Simulation summary

With PET-OMat-S (machine-learned potential), we obtain for Ta5Rh [P4/mmm, #123] a B0 of 200 GPa.
With PET-OMAD-S (machine-learned potential), we obtain for Ca2Ru [Fm-3m, #225] a B0 of 46 GPa.